Calculated properties

Calculations on Zn3Al (space group C2/m, no. 12) with DFT-PBEsol yield a lowest zone-center optical phonon frequency (negative if imaginary) of 82.68 cm^-1. Calculations on NbTa2C2 (space group R-3m, no. 166) with DFT-PBEsol yield a DOS within ~0.2 eV of E_F of 0.322 states/eV per atom, a G_VRH of 169.5 GPa, a Young's modulus (Voigt–Reuss–Hill average) of 423.3 GPa, a stiffness matrix element C11 of 519.6 GPa, a stiffness matrix element C12 of 123.7 GPa and a stiffness matrix element C13 of 182.7 GPa. With DFT-r2SCAN, we obtain for Be5MgS4Te2 (space group P3m1, no. 156) a hole eff. mass (directional harmonic avg.) of 0.362 m_e, a G_VRH of 42.55 GPa, a Young's modulus (Voigt–Reuss–Hill average) of 106.7 GPa, a stiffness matrix element C11 of 131.3 GPa and a stiffness matrix element C12 of 43.45 GPa. Calculations on Ti2Sn3S4Se6 (space group P3m1) (on the lattice of Hf2Sn3S4Se6) with r2SCAN+D3(BJ) (remark: without LO-TO splitting) yield a highest Γ-point phonon frequency of 333 cm^-1. With DFT-HSE06, we obtain for Ir2SbAsSe2 (space group P21, no. 4) (-2.25% [001] uniaxial strain) a calculated band gap of 1.7 eV. With DFT-PBEsol, we obtain for LiMgHgBi (space group F-43m) (remark: without LO-TO splitting) a highest Γ-point phonon frequency of 211 cm^-1. With DFT-PBEsol, we obtain for Cs3TaS2Se2 (space group Fmm2) (remark: without LO-TO splitting) a highest Γ-point phonon frequency of 428 cm^-1. With DFT-PBEsol, we obtain for La2InFeO6 (space group R-3, no. 148) (remark: not the ground state; doubtful) a conduction-band effective mass of 3.63 m_e. With DFT-r2SCAN, we obtain for Ta2Si3C5 (space group P3m1) a DOS within ~0.2 eV of E_F of 0.284 states/eV per atom. Calculations on MgIrCuAl (space group F-43m, no. 216) with DFT-HSE06 yield a bulk modulus B_0 of 145 GPa. Calculations on VTaC2 (space group P4mm, no. 99) with DFT-r2SCAN yield a calculated band gap of 0.0 eV. Calculations on Sc2SiGeSe6 (space group R3, no. 146) (-1.5% equibiaxial strain in (0001)) with HSE06+D3(BJ) yield a calculated band gap of 1.7 eV. Calculations on ZrOTe (space group P4/nmm, no. 129) with SOGGA11-X yield a calculated minimum direct band gap of 3.262 eV. With DFT-r2SCAN, we obtain for Ga4AlAs3Sb2 (space group R3m, no. 160) (+1.2% equibiaxial strain in (10-10)) a lowest zone-center optical phonon frequency (negative if imaginary) of 39.38 cm^-1. With DFT-PBEsol, we obtain for Ti2N (space group P-3m1, no. 164) a lowest zone-center optical phonon frequency (negative if imaginary) of 197.0 cm^-1. Calculations on Bi2Pd (space group I4/mmm, no. 139) with DFT-HSE06 yield a DOS within ~0.2 eV of E_F of 0.338 states/eV per atom and an average Fermi velocity of 10.74 10⁵ m/s. With DFT-r2SCAN, we obtain for In3AlP2 (space group Ibam) (remark: without LO-TO splitting) a highest Γ-point phonon frequency of 422 cm^-1. Calculations on Sn2CrMoS8 (space group P3m1, no. 156) with rVV10 (remark: not the ground state; doubtful: differences from other cells or methods may come from unequal k-meshes, smearings or other settings) yield a lowest zone-center optical phonon frequency (negative if imaginary) of -55.40 cm^-1. Calculations on Y3Co2Ga (space group P4/mmm, no. 123) (-1.5% equibiaxial strain in (001)) with SevenNet-l3i5 (machine-learned potential) yield a ΔE vs. the undeformed cell of 3.033 meV/atom and an average in-plane stress (σ_xx + σ_yy)/2 (tensile > 0) of -1.589 GPa. With r2SCAN+D3(BJ), we obtain for VSeBr (space group P21/m, no. 11) a magnetic moment of 0.7 Bohr magnetons per atom. Calculations on Ta5Ru3 (space group Cmmm, no. 65) with optB88-vdW yield a formation enthalpy of -0.3 eV atom⁻¹. With DFT-r2SCAN, we obtain for Rh4As4Se3S (space group Cm, no. 8) a density of 7.565 g/cm^3, a mean nearest-neighbour (NN) spacing of 2.420 angstrom, a unit cell dimension a of 9.722 angstrom, a b lattice parameter of 7.455 angstrom, a cell length c of 7.644 angstrom and a cell angle beta (conventional cell) of 129.0 degrees. Calculations on BeZn4Se3Te2 (space group Imm2, no. 44) with DFT-PBEsol (remark: doubtful) yield a low-frequency dielectric constant of 11. With MACE-MPA-0 (machine-learned potential), we obtain for ZrGeTe (space group P4/nmm, no. 129) (remark: without LO-TO splitting) a highest Γ-point phonon frequency of 203 cm^-1. With DFT-r2SCAN, we obtain for NaCl-type MgSe (uniaxial strain ∥ [001]: +3.6%, transverse dimensions constant) a low-frequency dielectric constant of 24. With MS-PBEl, we obtain for In4NAs2P (space group R3m) a DOS within ~0.2 eV of E_F of 0.092 states/eV per atom. With DFT-PBEsol, we obtain for W10AgAu (space group C2/m, no. 12) (at the lattice parameters of Ta10AgAu) a lowest zone-center optical phonon frequency (negative if imaginary) of 32.05 cm^-1. Calculations on B2 AuMg ((001)-plane biaxial strain: +2.25%, cell clamped out of plane) with SOGGA yield a DOS within ~0.2 eV of E_F of 0.288 states/eV per atom, an average Fermi velocity of 13.30 10⁵ m/s, a ΔE vs. the undeformed cell of 9.643 meV/atom and an average in-plane stress (σ_xx + σ_yy)/2 (tensile > 0) of 3.911 GPa. Calculations on ScPO4 (space group P21/c, no. 14) with PET-MAD-S 1.6+D3(BJ) (machine-learned potential) yield a G_VRH of 137.8 GPa, a Young's modulus (Voigt–Reuss–Hill average) of 341.5 GPa, a Poisson's ratio ν_H in the Hill approximation of 0.239, a longitudinal sound velocity v_l (polycrystalline) of 9.752 km s⁻¹, a transverse acoustic velocity v_T in polycrystalline form of 5.708 km s⁻¹ and a Debye temperature from elastic constants of 900.6 K. With DFT-PBEsol, we obtain for HgSc2Se2Te2 (space group C2, no. 5) a volume of 32 Å^3/atom. Calculations on CaMgCu (space group I4mm) with PET-OMat-S (machine-learned potential) yield a G_VRH of 19.49 GPa, a Young's modulus (Voigt–Reuss–Hill average) of 49.89 GPa, a stiffness matrix element C11 of 61.72 GPa, a stiffness matrix element C12 of 27.94 GPa, a stiffness matrix element C13 of 28.35 GPa and a stiffness matrix element C33 of 49.30 GPa. With DFT-r2SCAN, we obtain for BeMgGe2As4 (space group I-42m, no. 121) (remark: without LO-TO splitting) a highest Γ-point phonon frequency of 506 cm^-1.